Calculated properties

With r²SCAN, we obtain for trigonal Zr₃C₂N (P3̄m1) a nearest-neighbour bond length d(Zr–C) of 2.29 angstrom and a nearest-neighbour bond length d(Zr–N) of 2.35 angstrom. Calculations on monoclinic MnSbTe₄ (C2/m) with r²SCAN+rVV10 yield a nearest-neighbour bond length d(Mn–Te) of 2.76 angstrom and a nearest-neighbour bond length d(Sb–Te) of 2.99 angstrom. Calculations on Sr3Al2P4 (C2/c) with r²SCAN yield a nearest-neighbour bond length d(Al–P) of 2.38 angstrom and a nearest-neighbour bond length d(Sr–P) of 3.01 angstrom. Calculations on Ta₃AlC₂ MAX phase with r²SCAN yield a nearest-neighbour bond length d(Ta–C) of 2.19 angstrom and a nearest-neighbour bond length d(Ta–Al) of 2.85 angstrom. Calculations on SrCo2As2 (I4/mmm) with r²SCAN yield a nearest-neighbour bond length d(Co–As) of 2.32 angstrom and a nearest-neighbour bond length d(Sr–As) of 3.27 angstrom. With r²SCAN, we obtain for monoclinic YAl₃N₄ (Cm) a nearest-neighbour bond length d(Al–N) of 1.85 angstrom and a nearest-neighbour bond length d(Y–N) of 2.12 angstrom. Calculations on pyroxmangite (MnSiO3) (P-1) with r²SCAN+U yield a nearest-neighbour bond length d(Si–O) of 1.60 angstrom and a nearest-neighbour bond length d(Mn–O) of 1.99 angstrom. Calculations on In2MoO4(TeO3)2 (P21/c) with r²SCAN+rVV10 yield a nearest-neighbour bond length d(Mo–O) of 1.73 angstrom, a nearest-neighbour bond length d(Te–O) of 1.91 angstrom and a nearest-neighbour bond length d(In–O) of 2.11 angstrom. Calculations on Ti₂ZnC MAX phase with r²SCAN yield a nearest-neighbour bond length d(Ti–C) of 2.10 angstrom and a nearest-neighbour bond length d(Ti–Zn) of 2.86 angstrom. Calculations on 2H beta-gallium(II) selenide with r²SCAN+rVV10 yield a dNN(Ga–Ga) of 2.43 angstrom and a nearest-neighbour bond length d(Ga–Se) of 2.46 angstrom. Calculations on NaAgRe2O8 (C2/m) with r²SCAN+rVV10 yield a nearest-neighbour bond length d(Re–O) of 1.73 angstrom, a nearest-neighbour bond length d(Na–O) of 2.28 angstrom and a nearest-neighbour bond length d(Ag–O) of 2.42 angstrom. With r²SCAN, we obtain for orthorhombic lanthanum yttrium oxide (Pnma) a nearest-neighbour bond length d(Y–O) of 2.24 angstrom and a nearest-neighbour bond length d(La–O) of 2.37 angstrom. Calculations on hexagonal BaFe₄O₇ (P6₃/m) with r²SCAN+U yield a nearest-neighbour bond length d(Fe–O) of 1.86 angstrom and a nearest-neighbour bond length d(Ba–O) of 2.85 angstrom. With r²SCAN+rVV10, we obtain for rock-salt PbSe (Fm-3m) a nearest-neighbour bond length d(Pb–Se) of 3.07 angstrom. With r²SCAN, we obtain for orthorhombic NbFeAs (Pnma) a nearest-neighbour bond length d(Fe–As) of 2.43 angstrom and a nearest-neighbour bond length d(Nb–As) of 2.64 angstrom. Calculations on Mg4Ir7As6 (Im-3m) with r²SCAN yield a nearest-neighbour bond length d(Ir–As) of 2.53 angstrom and a nearest-neighbour bond length d(Mg–Ir) of 2.87 angstrom.